First-principles data

a 4-atom Mo cluster on bare WC(0001), ending in W, lowest form found, unreacted with the surface
functional: r2SCAN+rVV10
remark: this method missed its lab check
binding energy per atom relative to isolated adatoms (positive = bound): 0.47 eV
single-atom removal energy, referenced to an isolated adatom on the surface: 1.08 eV
E/atom above the bulk metal: 0.94 eV
cohesive energy per atom of the adsorbed cluster, including its bonding to the surface, vs. free atoms (positive = bound): 5.05 eV
binding energy relative to separate adsorbed clusters of 2 and 2 atoms (positive if bound): 1.48 eV

supported cluster of 6 ruthenium atoms on bare β-Si3N4(0001), most stable configuration found, no reaction with the surface
functional: r2SCAN+rVV10
remark: this method missed its lab check; the surface is metastable, as it has a lower form
binding energy per atom relative to isolated adatoms (positive = bound): 0.12 eV
single-atom removal energy, referenced to an isolated adatom on the surface: 0.18 eV
E/atom above the bulk metal: 1.24 eV
cohesive energy per atom of the adsorbed cluster, including its bonding to the surface, vs. free atoms (positive = bound): 5.43 eV
binding energy relative to separate adsorbed clusters of 4 and 2 atoms (positive if bound): -0.10 eV
binding energy relative to separate adsorbed clusters of 3 and 3 atoms (positive if bound): -1.43 eV

Ni_2/ML-WSe2 (ML = monolayer), most stable configuration found, no reaction with the surface
functional: HSE06+D3(BJ)//r2SCAN+rVV10
remark: the same calculation in r2SCAN+rVV10 missed its lab check; an atom lies within the surface; the flat form isn't level
binding energy per atom relative to isolated adatoms (positive = bound): -0.11 eV
single-atom removal energy, referenced to an isolated adatom on the surface: -0.22 eV
cohesive energy per atom of the adsorbed cluster, including its bonding to the surface, vs. free atoms (positive = bound): 1.81 eV

Sn_2 on α-cristobalite SiO2(101) with 4.9 F/nm², most stable configuration found, no reaction with the surface
functional: GGA-PBEsol
remark: the same calculation in r2SCAN+rVV10 missed its lab check
binding energy per atom relative to isolated adatoms (positive = bound): 1.30 eV
single-atom removal energy, referenced to an isolated adatom on the surface: 2.61 eV

Ir_2 on fully CH3-terminated Si(111) (one CH3 on each top Si atom), most stable configuration found, no reaction with the surface
functional: r2SCAN+rVV10
remark: this method missed its lab check; may include a change of the surface itself; an atom lies within the surface; includes the cost of raising sunken adatoms to the surface; rests on an intact structure that is metastable against reacting with the surface
binding energy per atom relative to isolated adatoms (positive = bound): -1.23 eV
single-atom removal energy, referenced to an isolated adatom on the surface: -2.46 eV

Pt_2/ML-WS2 (ML = monolayer), most stable configuration found, no reaction with the surface
functional: rev-vdW-DF2
remark: the same calculation in r2SCAN+rVV10 missed its lab check
binding energy per atom relative to isolated adatoms (positive = bound): 0.26 eV
single-atom removal energy, referenced to an isolated adatom on the surface: 0.51 eV
E/atom above the bulk metal: 2.86 eV

a 2-atom Mo cluster on monolayer 1T-HfS2, lowest form found, unreacted with the surface
functional: rev-vdW-DF2
remark: the same calculation in r2SCAN+rVV10 missed its lab check; rests on an intact structure that is metastable against reacting with the surface
binding energy per atom relative to isolated adatoms (positive = bound): -0.30 eV
single-atom removal energy, referenced to an isolated adatom on the surface: -0.60 eV
E/atom above the bulk metal: 2.98 eV
cohesive energy per atom of the adsorbed cluster, including its bonding to the surface, vs. free atoms (positive = bound): 3.78 eV

Bi_2 cluster on graphene, most stable configuration found, no reaction with the surface
functional: rev-vdW-DF2
remark: the same calculation in r2SCAN+rVV10 missed its lab check
binding energy per atom relative to isolated adatoms (positive = bound): 1.46 eV
single-atom removal energy, referenced to an isolated adatom on the surface: 2.92 eV
cohesive energy per atom of the adsorbed cluster, including its bonding to the surface, vs. free atoms (positive = bound): 1.64 eV

2-atom Ru cluster on bare bixbyite In2O3(111), most stable structure found, including reactions with the surface
functional: GGA-PBEsol
remark: the same calculation in r2SCAN+rVV10 missed its lab check; it reacts with the surface, and a lower structure may well be missing
binding energy per atom relative to isolated adatoms (positive = bound): 0.62 eV
E/atom above the bulk metal: 2.31 eV
cohesive energy per atom of the adsorbed cluster, including its bonding to the surface, vs. free atoms (positive = bound): 5.46 eV

3-atom W cluster on the bare (001) surface of tetragonal, β-Mo2N-type W2N, most stable configuration found, no reaction with the surface
functional: r2SCAN+rVV10
remark: this method missed its lab check; rests on an intact structure that is metastable against reacting with the surface; the slab's magnetism may be an artefact; the surface is metastable, as it has a lower form
binding energy per atom relative to isolated adatoms (positive = bound): 0.70 eV
single-atom removal energy, referenced to an isolated adatom on the surface: 1.43 eV
E/atom above the bulk metal: 1.85 eV
cohesive energy per atom of the adsorbed cluster, including its bonding to the surface, vs. free atoms (positive = bound): 6.50 eV

Mg4/Cu(111), most stable configuration found, no reaction with the surface
functional: RPBE
remark: the same calculation in r2SCAN+rVV10 missed its lab check
binding energy per atom relative to isolated adatoms (positive = bound): -0.02 eV
E/atom above the bulk metal: 0.01 eV
cohesive energy per atom of the adsorbed cluster, including its bonding to the surface, vs. free atoms (positive = bound): 1.33 eV
binding energy relative to separate adsorbed clusters of 2 and 2 atoms (positive if bound): 0.11 eV

Ir4/Mo(110), most stable configuration found, no reaction with the surface
functional: GGA-PBEsol
remark: the same calculation in r2SCAN+rVV10 missed its lab check
binding energy per atom relative to isolated adatoms (positive = bound): 0.23 eV
single-atom removal energy, referenced to an isolated adatom on the surface: 0.43 eV
E/atom above the bulk metal: 0.01 eV
cohesive energy per atom of the adsorbed cluster, including its bonding to the surface, vs. free atoms (positive = bound): 8.37 eV
binding energy relative to separate adsorbed clusters of 2 and 2 atoms (positive if bound): 0.69 eV

rhodium cluster (n = 2) on a bare GaAs(110) substrate, most stable structure found, including reactions with the surface
functional: GGA-PBEsol
remark: the same calculation in r2SCAN+rVV10 missed its lab check; an atom lies within the surface; it reacts with the surface, and a lower structure may well be missing
binding energy per atom relative to isolated adatoms (positive = bound): 0.23 eV
E/atom above the bulk metal: 0.91 eV
cohesive energy per atom of the adsorbed cluster, including its bonding to the surface, vs. free atoms (positive = bound): 5.77 eV

molybdenum cluster (n = 5) on a bare RuAl(110) substrate, most stable configuration found, no reaction with the surface
functional: RPBE
remark: the same calculation in r2SCAN+rVV10 missed its lab check
binding energy per atom relative to isolated adatoms (positive = bound): 0.44 eV
single-atom removal energy, referenced to an isolated adatom on the surface: 0.73 eV
E/atom above the bulk metal: 0.97 eV
cohesive energy per atom of the adsorbed cluster, including its bonding to the surface, vs. free atoms (positive = bound): 4.68 eV
binding energy relative to separate adsorbed clusters of 3 and 2 atoms (positive if bound): 1.23 eV

Au2/Al(111), most stable configuration found, no reaction with the surface
functional: r2SCAN+rVV10
remark: this method missed its lab check
binding energy per atom relative to isolated adatoms (positive = bound): 0.10 eV
single-atom removal energy, referenced to an isolated adatom on the surface: 0.19 eV
E/atom above the bulk metal: 0.02 eV
cohesive energy per atom of the adsorbed cluster, including its bonding to the surface, vs. free atoms (positive = bound): 3.79 eV

tantalum cluster (n = 4) on a bare TaC(100) substrate, most stable configuration found, no reaction with the surface
functional: RPBE
remark: the same calculation in r2SCAN+rVV10 missed its lab check
binding energy per atom relative to isolated adatoms (positive = bound): 1.71 eV
E/atom above the bulk metal: 1.28 eV
cohesive energy per atom of the adsorbed cluster, including its bonding to the surface, vs. free atoms (positive = bound): 6.20 eV
binding energy relative to separate adsorbed clusters of 2 and 2 atoms (positive if bound): 2.96 eV

Al_2/ML-MoS2 (ML = monolayer), most stable configuration found, no reaction with the surface
functional: r2SCAN+rVV10
remark: this method missed its lab check
binding energy per atom relative to isolated adatoms (positive = bound): 0.18 eV
single-atom removal energy, referenced to an isolated adatom on the surface: 0.35 eV
E/atom above the bulk metal: 2.03 eV
cohesive energy per atom of the adsorbed cluster, including its bonding to the surface, vs. free atoms (positive = bound): 1.71 eV

Al2/Co(0001), most stable configuration found, no reaction with the surface
functional: RPBE
remark: the same calculation in r2SCAN+rVV10 missed its lab check
binding energy per atom relative to isolated adatoms (positive = bound): 0.14 eV
single-atom removal energy, referenced to an isolated adatom on the surface: 0.28 eV
E/atom above the bulk metal: -0.11 eV
cohesive energy per atom of the adsorbed cluster, including its bonding to the surface, vs. free atoms (positive = bound): 3.27 eV

supported cluster of 6 tungsten atoms on bare β-Mo2N(001), most stable configuration found, no reaction with the surface
functional: GGA-PBEsol
remark: the same calculation in r2SCAN+rVV10 missed its lab check; rests on an intact structure that is metastable against reacting with the surface
binding energy per atom relative to isolated adatoms (positive = bound): 0.98 eV
single-atom removal energy, referenced to an isolated adatom on the surface: 1.36 eV
E/atom above the bulk metal: 1.80 eV
cohesive energy per atom of the adsorbed cluster, including its bonding to the surface, vs. free atoms (positive = bound): 7.35 eV
binding energy relative to separate adsorbed clusters of 4 and 2 atoms (positive if bound): 2.03 eV
binding energy relative to separate adsorbed clusters of 3 and 3 atoms (positive if bound): 2.52 eV

2-atom Cu cluster on chlorinated monoclinic HfO2(-111), with 2.3 terminal Cl and 6.9 bridging Cl per nm², most stable structure found, including reactions with the surface
functional: r2SCAN+rVV10
remark: this method missed its lab check; it reacts with the surface, and a lower structure may well be missing
binding energy per atom relative to isolated adatoms (positive = bound): 0.08 eV
E/atom above the bulk metal: 2.02 eV
cohesive energy per atom of the adsorbed cluster, including its bonding to the surface, vs. free atoms (positive = bound): 2.12 eV

a 3-atom Cu cluster on Ru(0001), with a full layer of H in fcc hollows, lowest form found, unreacted with the surface
functional: GGA-PBEsol
remark: the same calculation in r2SCAN+rVV10 missed its lab check
binding energy per atom relative to isolated adatoms (positive = bound): 0.44 eV
E/atom above the bulk metal: 0.82 eV
cohesive energy per atom of the adsorbed cluster, including its bonding to the surface, vs. free atoms (positive = bound): 3.25 eV

rhodium cluster (n = 5) on a bare TiC(100) substrate, most stable configuration found, no reaction with the surface
functional: r2SCAN+rVV10
remark: this method missed its lab check; a larger cell may hold a lower, longer shape; rests on an intact structure that is metastable against reacting with the surface
binding energy per atom relative to isolated adatoms (positive = bound): 0.64 eV
single-atom removal energy, referenced to an isolated adatom on the surface: 0.85 eV
E/atom above the bulk metal: 0.99 eV
cohesive energy per atom of the adsorbed cluster, including its bonding to the surface, vs. free atoms (positive = bound): 4.79 eV
binding energy relative to separate adsorbed clusters of 3 and 2 atoms (positive if bound): 0.97 eV

cluster of 2 Bi atoms on the bare (0001) surface of α-Al2O3, most stable configuration found, no reaction with the surface
functional: HSE06+D3(BJ)//r2SCAN+rVV10
remark: the same calculation in r2SCAN+rVV10 missed its lab check; the flat form isn't level
binding energy per atom relative to isolated adatoms (positive = bound): 1.02 eV
single-atom removal energy, referenced to an isolated adatom on the surface: 2.04 eV
cohesive energy per atom of the adsorbed cluster, including its bonding to the surface, vs. free atoms (positive = bound): 2.06 eV

Ag_2 adsorbed on 4H-SiC(0001) precovered with 1 ML of H (one atop each topmost Si), most stable configuration found, no reaction with the surface
functional: rev-vdW-DF2
remark: the same calculation in r2SCAN+rVV10 missed its lab check
binding energy per atom relative to isolated adatoms (positive = bound): 0.87 eV
single-atom removal energy, referenced to an isolated adatom on the surface: 1.73 eV
E/atom above the bulk metal: 1.65 eV
cohesive energy per atom of the adsorbed cluster, including its bonding to the surface, vs. free atoms (positive = bound): 1.12 eV